DFT results

Calculations on a Ga antisite on the N site in wurtzite GaN (No. 186) (charge -1, spin 1/2, about Cs symmetry, nucleus: Ga with 3 N at 1.97 to 1.98 Å and 1 Ga at 2.20 Å, 2.2 Å from the atom with the most spin) with DD-PBE0 on HSE06 geometries (remark: the isotropic part lacks core polarization) yield an isotropic hf interaction constant a of ⁶⁹Ga of -39.9 MHz and an anisotropic part (A∥ − a_iso)/2 of the ⁶⁹Ga hyperfine interaction of 4.39 MHz. Calculations on P on O's site in beta-Ga2O3 (C2/m) (charge 0, spin 1/2, on the O site with 3 Ga at a mean 1.91 Å, about Cs symmetry, nucleus: Ga with 3 O at 1.83 to 1.84 Å and 1 P at 2.20 Å, 2.2 Å from the atom with the most spin) with r2SCAN on HSE06 geometries (remark: this charge is never the stable one; the isotropic part lacks core polarization; in a test radical the isotropic part was over 25% off the all-electron value) yield an isotropic hf interaction constant a of ⁶⁹Ga of -60.0 MHz and an anisotropic part (A∥ − a_iso)/2 of the ⁶⁹Ga hyperfine interaction of 4.00 MHz. With DD-PBE0 on HSE06 geometries, we obtain for Li on Zn's site in InGaZnO4 (P2/m) (Ga and Zn ordered in rows, charge 0, spin 1/2, about C1 symmetry, nucleus: Ga with 4 O at 1.84 to 1.87 Å, 2.66 Å from the atom with the most spin) (remark: the isotropic part lacks core polarization) an isotropic hf interaction constant a of ⁶⁹Ga of -31.9 MHz and an anisotropic part (A∥ − a_iso)/2 of the ⁶⁹Ga hyperfine interaction of -0.33 MHz.